Compound & Theory & Remark & Energy barrier for adatom hops across the upper terrace [eV] & Ed for hopping along the lower side of the step edge [eV] & Descent saddle-point energy for the hop mechanism, relative to the upper-edge adsorption site [eV] & Schwoebel barrier for hopping over the step edge (descent saddle less terrace saddle) [eV] & Descent saddle-point energy for the exchange mechanism, relative to the upper-edge adsorption site [eV] & Saddle-point energy for step descent by exchange relative to the terrace-diffusion saddle point [eV] \\
\hline
Ti/Cu(100), single adatom at a close-packed step & r2SCAN+rVV10 & this method missed its lab check on barriers & 0.392 & 0.242 & 0.920 & 0.680 & 0.448 & 0.209 \\